First-principles data

[DLPNO-CCSD(T)/CBS//B3LYP-D4 plus ωB97M-V/SMD solvation] HF + Si(OH)3(OHf(OH)3) → SiF(OH)3 + Hf(OH)4 (in water), pure water as a continuum only, non-dissociated solutes at 1 mol/L (remark: checked against only a few measurements; the continuum hydrates HF too weakly): free energy of reaction ΔGr (T = 25 °C) = -17.5 kJ/mol
[scalar-relativistic PBE0] Ar–Fe pair (neutral atoms, isolated), lowest-lying state found, measured from the free-atom dissociation limit (remark: not checked against measurements): interaction potential at an internuclear distance of 3 Å = 0.161 eV
[ωB97M-V/SMD//B3LYP-D4] silicon–carbon bond scission by the HF2⁻ ion in water for SiC or SiCO modeled as the cluster Si(OH)F2-CH2SiH3, 3 added explicit waters, c(etchant) = 1 mol/L, along the associative path (remark: this method missed its lab check; B3LYP-D4 and ωB97M-V disagree, so the saddle may be misplaced): Gibbs free energy barrier at 25 °C (largest rise from the reactants or any preceding minimum) = 106.9 kJ/mol, lg(k/s⁻¹) per bond from Eyring theory at 25 °C and c(etchant) = 1 mol/L = -5.9, base-10 logarithm of the second-order rate constant per bond in L/(mol·s) from the Eyring equation at 25 °C and infinite dilution = -5.9
[PBE0-D3(BJ)] the gas-phase reaction Se(NHtBu)2 → Se(NH2)(NHtBu) + Me2C=CH2: magnitude of the imaginary vibrational frequency at the first-order saddle point = 1079 cm-1, length of the C-H bond being cleaved at the first-order saddle point = 1.711 angstrom, length of the N-C bond being cleaved at the first-order saddle point = 1.572 angstrom, N···H separation in the TS structure for the nascent bond = 1.138 angstrom
[optB88-vdW//rev-vdW-DF2] reaction Ti(CH3CH(CH2)CH3)F3* + H* → TiF3* + CH3CH(CH3)CH3* on Al-terminated γ-TiAl(110) (remark: this method puts whole depositions too far uphill): reaction energy with each species adsorbed separately = 0.40 eV
[PBE0-D3(BJ) on r2SCAN+rVV10 geometries] Si-rich hydrogenated amorphous silicon nitride (a-SiN:H, 13 at.% H, Si52N56H16 supercell), reaction Si-H + HF → Si-F + H2 of one molecule with one Si-H bond, local environment of one 1.47 Å bond selected for an energetically low transition state: target Si linked to 1 H and 3 N, outgoing H to 1 Si (remark: the glass is a bond-switching model): calculated supercell bandgap at the Γ point prior to insertion of the molecule = 4.08 eV, calculated Eg (supercell, Γ, pre-reaction complex) = 4.10 eV, calculated Eg (supercell, Γ, product state) = 4.08 eV
[ωB97M-V//PBE0-D3(BJ)] gas-phase reaction WHCl3 → WCl2 + HCl (remark: not checked against measurements; a ground state's spin is unsure): molar enthalpy of reaction, Δ_rH_m, at 298 K = 272.9 kJ/mol, ΔG (298 K, 1 bar) = 230 kJ/mol, ΔG (500 K, 1 bar) = 200 kJ/mol, ΔG (700 K, 1 bar) = 171 kJ/mol
[r2SCAN+rVV10] Mo(110) (clean surface), Cl atom (in Cl4Mo; bonded to Mo, and to Mo of the surface; one of 2 alike) of the adsorbed product of the step MoCl5 → MoCl4* + Cl*, surface concentration Γ = 0.89 nm⁻² (remark: the product may have lower forms): d(Cl–Mo) = 2.44 angstrom, chlorine–molybdenum bond distance to the surface = 2.51 angstrom, z coordinate relative to the highest non-hydrogen atom of the slab without adsorbate = 2.6 angstrom
[a collision-limit estimate on PBE0-D3(BJ)] gas-phase reaction SnMe3(SiH3) → SnMe3 + SiH3 (remark: not checked against measurements): upper-limit estimate of log10(k∞ / s⁻¹) at T = 200 °C = -11.9, upper-limit estimate of log10(k∞ / s⁻¹) at T = 300 °C = -6.7, upper-limit estimate of log10(k∞ / s⁻¹) at T = 400 °C = -3.0
[DFT (PBEsol)] otherwise hydrogen-covered silicon (111) face, band of the rock of PH2 bonded to Si (one mode per cell) at the reacting site after the step PH3(g) → PH2* + H* (at two neighbouring top atoms (bare Si and bare Si)), cell area 1.2 nm² (remark: not checked against measurements; the product may have lower forms; rough, from few k-points): IR band intensity per simulation cell (sum over both field directions parallel to the surface) = 68 km/mol
[optB88-vdW//rev-vdW-DF2] Cl–H bond scission of HCl* to Cl* + H* over the Al/Sc termination of Al3Sc(111) (remark: not checked against measurements): reaction energy with each species adsorbed separately = -1.87 eV
[r2SCAN ΔSCF on r2SCAN+rVV10 geometries] bare amorphous Al2O3, Hf atom (in Cl3Hf; bonded to 3 Cl, and to 2 O of the surface) of reacted HfCl4 (split into Cl3Hf (on Al and O) and Cl (on Al)), coverage 0.90 per nm² (remark: its lab check passed, but had no case like this; one small patch, and a learned potential made the glass; its calibration, in a metal, may not carry over; other products may be lower; less sure for a transition metal in a compound): BE(Hf 4f7/2) relative to E_vac of the surface prior to adsorption (single-line experimental calibration) = 23.52 eV
[transition-state theory on r2SCAN+rVV10] amorphous HfO2 with 6.7 OH per nm², reaction C4H9S* + H* → BuSH at a full inhibitor layer of butanethiol (bound by BuSH + OH* → C4H9S* + H2O; 3.3 per nm²), 1.19 nm² cell (remark: this method missed its lab check on layers' densities and losses; one patch of a glass that a learned potential made): Arrhenius activation energy for the forward reaction (250 °C) = 0.86 eV, log10 of the forward Arrhenius prefactor in s⁻¹ at 250 °C = 12.7, log10 k_fwd (k_fwd in s⁻¹) at 250 °C = 4.4, log10 of the back-reaction rate constant in s⁻¹ at 250 °C = 12.6, EA (Arrhenius) for volatile product desorption at 250 °C = 1.31 eV, log10(ν_des / s⁻¹) of the gaseous product at 250 °C = 17.7
[r2SCAN+rVV10] α-cristobalite SiO2(101) with 4.9 single silanols per nm², reaction O-H* + SiMe(OMe)3 → O-SiMe(OMe)2* + MeOH (first ligand exchange), 1.63 nm² cell: TS bond distance H-O, shorter of the two bonds formed in the reaction = 1.21 angstrom, TS bond distance H-O, longer of the two bonds formed in the reaction = 1.29 angstrom, transition-state interatomic distance of the Si–O bond made in the reaction = 1.70 angstrom, TS bond length of the shorter of the two O–H bonds that are cleaved = 1.14 angstrom, TS bond length of the longer of the two O–H bonds that are cleaved = 1.19 angstrom, transition-state interatomic distance of the Si–O bond broken in the reaction = 1.81 angstrom
[r2SCAN meta-GGA] O vacancy with 2 added H atoms near the amorphous Al2O3/amorphous InGaZnO4 interface, 2.4 Å deep in a-InGaZnO4, measured from interface 1 (remark: one site in one model; the glass itself may hold the carrier; the passivant doesn't stay bonded at the defect; a nearby site is lower; a lower state of another sort isn't counted; includes a wider rearrangement of the stack; the same calculation in HSE06 missed its lab check): +4/+2 CTL referenced to the VBM of amorphous InGaZnO4 = 1.26 eV
[r2SCAN+rVV10] system of one C atom and an unsupported 1H-WS2 monolayer with one vacant S site in its upper face (remark: barely checked against measurements): adsorption energy E_ads at the most favourable site (referenced to the free atom, positive means bound) = 6.99 eV
[RPBE//rev-vdW-DF2] CH3N(CH3)CH2CHN(CH3)CH3(ads) → CH3N(CH3)CH2CN(CH3)CH3(ads) + H(ads) on the Co(0001) surface: activation energy from the adsorbed reactant = 0.57 eV
[RPBE//r2SCAN+rVV10] clean Si(001)-2x1, reaction SiH2Cl2(g) → SiHCl2* + H* (dissociative adsorption; SiHCl2 goes to the Si atom and H to the Ga atom) at the two atoms of one dimer (bare Si and bare Ga), 2.36 nm² surface cell (remark: r2SCAN+rVV10 missed its lab check on barriers): transition-state energy relative to the adsorbed state = 0.62 eV, ETS relative to separated reactants = 0.75 eV, reverse activation energy = 1.40 eV, energetic span of the reaction path (largest rise from any state to a later one) = 0.75 eV
[transition-state theory on ωB97M-V//r2SCAN+rVV10] amorphous Si3N4 with surface densities of 4.3 NH2 and 4.3 NH per nm², tetrakis(dimethylamido)hafnium adsorbed on a full inhibitor layer of CF3COOH (bound by CF3COOH + NH2* → C2O2F3* + NH3; 3.4 per nm²), less one molecule per cell,, 1.16 nm² surface unit cell, gas-phase pressure of 10 Pa (remark: not checked against measurements; one patch of a glass that a learned potential made; the slab has a lower form; with estimated vibrations): log10 of the equilibrium fractional coverage by the intact molecule at 250 °C, ignoring reactions = -7.9
[transition-state theory on optB88-vdW//r2SCAN+rVV10] bare Ru(0001) slab, butylamine adsorbed, 1.01 nm² surface unit cell, gas-phase pressure of 10 Pa (remark: not checked against measurements): log10 of the equilibrium fractional coverage by the intact molecule at 250 °C, ignoring reactions = 0.0
[HSE06 (relaxed in HSE06)] O vacancy that has trapped two H in amorphous In–Zn oxide of composition In:Zn = 1:2, averaged over sites (remark: a learned potential made the glass; not checked against measurements): ΔEr per H, empty vacancy (charge 0) + H2(g) → filled vacancy (charge 0), Fermi level at the conduction-band minimum, negative = exothermic = 0.37 eV, ΔEr per H, empty vacancy (charge +2) + H2(g) → filled vacancy (charge 0), Fermi level at the conduction-band minimum, negative = exothermic = 0.16 eV
[r2SCAN on r2SCAN+rVV10 geometries] a-AlN, one Kr atom, most favorable site in one cell, center to nearest glass atom 1.98 Å before insertion, shortest contact after insertion 2.63 Å for Kr–N (remark: not checked against measurements; a learned potential made the glass; bonds of the glass change): binding energy of the dissolved species in the host (free gas as zero, negative if bound) = 3.61 eV
[rev-vdW-DF2] reaction Ti(N(CH3)2)2CpN* → Ti(N(CH3)2)2(Cp)* + N* on N/Ti-terminated TiN(100) (remark: this method missed its lab check; a much lower path may exist; DFT didn't follow the whole path): activation energy from the adsorbed reactant = 2.31 eV
[r2SCAN+rVV10 with PBEsol's Born charges and ε∞] perovskite polymorph of BaTiO3, (001) film clamped to the lattice of SrRuO3, space group P4mm, pseudocubic axes a ≤ b, single domain at 0 K and fixed strain (remark: this method missed its lab check; the cell is polar, so this may be a frozen ferroelectric's response): cross-plane relative permittivity εr from the D–E chord between ±1 MV/cm = 20.1, through-thickness polarization induced by a 1 MV/cm field (polarity with the weaker response) = 1.69 μC cm⁻², capacitive energy density at 1 MV/cm (E ⊥ film plane, stiffer bias direction) = 0.83 J/cm³